First-principles data

Pd$_2$CuSn in P4/mmm, neutral Vac$_{\mathrm{Cu}}$, 32-atom host supercell, chemical potentials taken from the elemental phases; DFT-PBEsol; formation energy 0.50 eV